{"formula": "Hf₅NbRu₄", "sg": "P4/mmm", "case": "(1 0 1) surface plane, 12.6 Å slab", "xc": "hybrid DFT (HSE06)", "E_vac − E_F [eV]": 3.72}
{"formula": "BaGa₂Se₂Te₂", "sg": "Cccm", "case": "neutral Te-on-Ga antisite defect (TeGa), 42 atoms per supercell, pure elements as reference", "xc": "DFT (r2SCAN)", "remark": "doubtful", "ΔE_f [eV]": 3.11}
{"formula": "Sc₂Mn₂Ga₂C", "sg": "C2/m", "case": "(1 0 0) surface plane, 4.3 Å slab", "xc": "DFT (r2SCAN)", "electronic density of states near the Fermi level (within about 0.2 eV) [states/eV per atom]": 0.584, "spin polarization near the Fermi level [%]": 37.39, "largest on-site spin moment [μB]": 3.657}
{"formula": "Rb₂LiTiCl₆", "sg": "P3̄m1", "case": "(101̄0) surface plane, 12.1 Å slab", "xc": "DFT (r2SCAN)", "largest on-site spin moment [μB]": 0.855}
{"formula": "Co₂₁Ga₂B₆", "sg": "Fm3̄m", "xc": "HISS", "remark": "doubtful: the cells may be in different spin or electronic states, so their differences needn't come from the stated change", "electronic density of states near the Fermi level (within about 0.4 eV) [states/eV per atom]": 0.295, "spin polarization near the Fermi level [%]": -19.82, "largest on-site spin moment [μB]": 2.345}
{"formula": "YRh₃P", "sg": "I4mm", "case": "neutral vacancy on the Y sublattice (VY), supercell size: 25 atoms", "xc": "DFT (PBEsol)", "electronic density of states near the Fermi level (within about 0.4 eV) [states/eV per atom]": 0.753}
{"formula": "Sr₂ScO₃Cl", "sg": "P4/nmm", "case": "(1 0 0) surface plane, 4.1 Å slab", "xc": "hybrid DFT (HSE06)", "calculated VBM–CBM gap [eV]": 4.50}
{"formula": "CaMgScIn", "sg": "F-43m", "case": "Ag substituting for Mg, 1 in 8", "xc": "hybrid DFT (HSE06)", "substitutional energy [eV]": -0.54}
{"formula": "Y₃Pt₂Ni", "sg": "P2₁/m", "case": "Sr-for-Y substitution (SrY) (next to 1 Ni and 6 Pt), 1/12 substitution", "xc": "DFT-LDA", "remark": "doubtful: it includes the strain energy of another functional's geometry", "substitutional energy [eV]": 1.29}
{"formula": "Cd₃ZnS₄", "sg": "Pm", "case": "neutral vacancy on the Cd sublattice (VCd) (site 2 of 6), 32 atoms per supercell, pure elements as reference", "xc": "DFT (r2SCAN)", "ΔE_f [eV]": 4.42}
{"formula": "Pt₄S₃Se₃Te₂", "sg": "P1", "case": "vanadium-for-Pt substitution (next to 5 S and 1 Se), 1/8 substitution", "xc": "sX-LDA", "M_tot per cell [μB]": 2.616, "largest on-site spin moment [μB]": 2.615}
{"formula": "Ni₂AuCu", "sg": "I4̄m2", "case": "neutral vacancy on the Au sublattice (VAu), 32 atoms per supercell, pure elements as reference", "xc": "r²SCAN+rVV10", "remark": "doubtful: it includes the strain energy of another functional's geometry", "ΔE_f [eV]": 1.90}
{"formula": "U₂Pt₂In", "sg": "P4/mbm", "xc": "PBEsol+D3(BJ)-ATM", "remark": "not the ground state", "magnetization M [μ_B/atom]": 0.63}
{"formula": "Rh₅AuIn₄", "sg": "P4/mmm", "case": "neutral Rh-on-Au antisite defect (RhAu), supercell size: 40 atoms", "xc": "DFT (PBEsol)", "electronic density of states near the Fermi level (within about 0.4 eV) [states/eV per atom]": 0.639}
{"formula": "SiSSe", "sg": "Cmmm", "case": "As-for-Se substitution (AsSe), 1/16 substitution", "xc": "r²SCAN+D4", "calculated max. energy gap near E_F [eV]": 1.275, "calculated gap between the highest occupied and lowest unoccupied levels [eV]": 1.074}
{"formula": "GaAlNP", "sg": "P3m1", "case": "(11-20) surface, 7.0 Å film", "xc": "PET-OMat-S (machine-learned potential)", "surface formation energy [J/m2]": 0.39}
{"formula": "PdAu₅Cu₄", "sg": "Cmmm", "xc": "DFT (PBEsol)", "E_f [eV/atom]": -0.08}
{"formula": "tungsten digermanide", "sg": "I4/mmm", "case": "Sb-for-W substitution (SbW), 1/9 substitution", "xc": "SevenNet-0 (machine-learned potential)", "substitutional energy [eV]": 2.00}
{"formula": "gadolinium titanate pyrochlore", "case": "Y-for-Gd substitution (YGd), 1/8 substitution", "xc": "DFT (PBEsol)", "unit cell dimension a [angstrom]": 10.12, "⟨d_NN⟩ (dopant site, 2-fold coordination) [angstrom]": 2.159, "ΔV_atom/V_atom [%]": -0.278}
{"formula": "BaCaRh6Ge4", "sg": "P6/mmm", "xc": "SCAN", "remark": "doubtful: it includes the strain energy of another functional's geometry", "E_f [eV/atom]": -0.79}
{"formula": "Ti₂NbRu₆Al₃", "sg": "P3̄m1", "case": "(101̄0) surface plane, 11.1 Å slab", "xc": "hybrid DFT (HSE06)", "calculated VBM–CBM gap [eV]": 0.00}
{"formula": "Ag4Cu", "sg": "Cmcm", "case": "(100) surface, 5.9 Å film", "xc": "EAM (force field)", "surface formation energy [J/m2]": 0.97}
{"formula": "H₂NiSeO₅", "sg": "C2/c", "case": "neutral vacancy on the H sublattice (VH), 36 atoms per supercell, pure elements as reference", "xc": "hybrid DFT (HSE06)", "remark": "doubtful: it includes the strain energy of another functional's geometry", "ΔE_f [eV]": 3.43}
{"formula": "In₃AlAs₄", "sg": "I4̄2m", "xc": "vdW-DF3-opt2", "calculated gap between the highest occupied and lowest unoccupied levels [eV]": 0.038}